AlCl3 adsorbed on the clean m-WO3(001) surface (molecularly adsorbed at 0.92 per nm²) was studied in RPBE-D3//r²SCAN+rVV10 (remark: not checked against measurements; counts from the monomer, though the vapour can be largely dimers), where its adsorption energy (negative if bound) equals -1.37 eV.
Within RPBE//rev-vdW-DF2, TiF4 adsorbed on Al-terminated γ-TiAl(110) (remark: the same calculation in rev-vdW-DF2 missed its lab check) is found to have an adsorption energy (negative if bound) of -1.49 eV and a formation energy (against Ti(s), HF(g) and H2(g)) of -7.18 eV.